Computed values

(-111) surface of monoclinic HfO$_2$, hydroxylated with 2.3 terminal and 2.3 bridging OH groups per nm², after exchange of OH for F at 3.1 per nm², recoil ejection of HfF from the surface, outward-normal kick to the whole HfF group incl. shared ligands, 6 Hf-O and 1 F-Hf bonds to the surface, Hf 2.01 Å below the highest atom, 1.31 nm² cell, 0 K, one trajectory, 20.18 eV recoil; r2SCAN molecular dynamics (remark: may be off, as the trajectory didn't conserve energy well); potential energy change at 11.8 fs 2.14 eV; potential energy change at 25.3 fs 4.97 eV; potential energy change at 38.8 fs 6.54 eV; potential energy change at 56.8 fs 8.79 eV; potential energy change at 75.95 fs 11.05 eV; potential energy change at 101.45 fs 11.80 eV